Calculations on GaInPAs (Pm) with DFT (PBEsol) yield a cell volume per atom of 24.0 Å³/atom.

Calculations on Ru4PtNi (P3m1) with r2SCAN+rVV10 yield a cell volume per atom of 13.3 Å³/atom.

Calculations on Pt7Lu (Fm-3m) with PET-OMAD-S (machine-learned potential) yield a cell volume per atom of 15.7 Å³/atom.

With HSE06 hybrid DFT, we obtain for Al6Si5 (R-3c) (pressurized to 20 GPa) a cell volume per atom of 16.1 Å³/atom.

With DFT (PBEsol), we obtain for Ir3Te2 (R32) a cell volume per atom of 19.7 Å³/atom.

With DFT (PBEsol), we obtain for WNb6 (I4/mmm) a cell volume per atom of 17.1 Å³/atom.

With HSE06 hybrid DFT, we obtain for In2Pd (I4/mcm) a cell volume per atom of 20.6 Å³/atom.

Calculations on NbMoCu3Al3 (Pmm2) with DFT (PBEsol) yield a cell volume per atom of 14.1 Å³/atom.